When monoclinic Sc2Hf3N4 in C2/m is calculated with r2SCAN, the mean surface energy of the equilibrium morphology is 1.608 J m-2, the percentage of total facet area from the dominant form in the equilibrium morphology is 64 %, the degree of flatness of the equilibrium particle shape is 1.02, the elongation of the equilibrium crystal habit is 1.07, the Wulff shape sphericity Ψ is 0.82 and the 5 nm particle formation energy is -1.638 eV atom⁻¹.
We ran r2SCAN+rVV10 on the (0 0 1) surface plane of Ruddlesden-Popper Ba2SnO4 and found that its ionization energy is 3.9 eV.
When kesterite-type Cu2ZnSnS4 is calculated with the study of doping limits (r2SCAN+rVV10, against HSE06's band edges), the n-type doping limit below the CBM is 0.525 eV and the p-type Fermi level limit above E_v is 0.16 eV.
We ran r2SCAN+rVV10 on rhombohedral LaGaO3 and found that its ΔH_f is -3.0 eV atom⁻¹.